We ran DFT-HSE06 on Rb7Ca2Y7Se16 [R3m] and found that its calculated band-gap energy is 1.51 eV. We ran DFT-PBE on BaSi2O5 [Cmc2_1] and found that its calculated band-gap energy is 4.49 eV. We ran DFT-r2SCAN on Y5Mg3H8 [P4/mmm] and found that its calculated band-gap energy is 0.00 eV. When Lu2BeO4 [I4/mmm] is calculated with DFT-HSE06, the calculated band-gap energy is 3.96 eV. When LiLuMo2O8 [C2/m] is calculated with r2SCANh, the calculated band-gap energy is 5.15 eV. In experiments on LiLuMo2O8 (scheelite-type, I41/a), the band gap is 3.58 eV. When NiFe2S2 [C2] is calculated with r2SCAN+rVV10, the calculated band-gap energy is 0.00 eV. When K5BiO5 [C2/m] is calculated with DFT-HSE06, the calculated band-gap energy is 2.23 eV. When Li2GeSe2S [Cmc2_1] is calculated with DFT-HSE06, the calculated band-gap energy is 2.79 eV. We ran DFT-HSE06 on CsAcCdTe3 [Cmcm] and found that its calculated band-gap energy is 2.48 eV. We ran DFT-HSE06 on LiLuO2 [I41/amd] and found that its calculated band-gap energy is 5.88 eV. When Cs3Fe2W9O30 [Cm] is calculated with r2SCAN+U, the calculated band-gap energy is 0.44 eV. When Lu2ZnS4 [Fd-3m] is calculated with DFT-r2SCAN, the calculated band-gap energy is 1.08 eV. Experiment gives Lu2ZnS4 (olivine type, Pnma) a band gap of 3.7 eV. When Rb2CuCoCl6 [I4/mmm] is calculated with r2SCAN+rVV10, the calculated band-gap energy is 0.50 eV. When CsRh4Zn2Ge2 [P4/mmm] is calculated with DFT-r2SCAN, the calculated band-gap energy is 0.00 eV. When LiRhBi3 [I23] is calculated with r2SCAN+D4, the calculated band-gap energy is 0.00 eV. We ran DFT-r2SCAN on La6Sb5Te7 [Pmm2] (ISPIN = 1) and found that its calculated band-gap energy is 0.00 eV. When Pb2CdF6 [I4/mmm] is calculated with PBE0, the calculated band-gap energy is 5.44 eV. When MoSb2O6 [Fmm2] is calculated with DFT-HSE06, the calculated band-gap energy is 3.08 eV. We ran DFT-HSE06 on HoLuS3 [R3c] (remark: 4f levels left out) and found that its calculated band-gap energy is 3.29 eV. When CsPtTl [F-43m] is calculated with DFT-PBE, the calculated band-gap energy is 0.00 eV. When Np2In5Ga [Pbam] is calculated with DFT-r2SCAN, the calculated band-gap energy is 0.00 eV. We ran DFT-HSE06 on RbKAuAs [P2_1/m] and found that its calculated band-gap energy is 1.53 eV. When RbFeS2 [Immm] is calculated with DFT-r2SCAN, the calculated band-gap energy is 1.31 eV. We ran DFT-HSE06 on Zr3Se4S2 [C2/m] and found that its calculated band-gap energy is 1.34 eV.